Simulation summary

formula & symmetry & case & method & cell volume per atom [Å³ per atom] \\
\hline
HfZrTaN₃ & P3̄m1 & - & DFT-PBEsol & 11.2 \\
CdAl₄O₇ & C2/c & -1.2% uniaxial strain parallel to [100] & DFT (r2SCAN) & 12.1 \\